| Crystal | Space group | Method | Lowest optical phonon at the zone centre (negative if imaginary) [cm⁻¹] |
|---|---|---|---|
| In₂Al₂PBi₃ | P3m1, No. 156 | DFT (PBEsol) | 19.12 |
| AgCuAl | I4mm, No. 107 | PET-OMAD-S (machine-learned potential) | 145.0 |